Formula & Space group & Case & Method & Ta site moment, m(Ta) [μ_B] \\
\hline
cubic IrAl intermetallic & Pm$\bar{3}$m & tantalum-on-iridium substitution (TaIr) & RPBE on r2SCAN geometries & 0.56 \\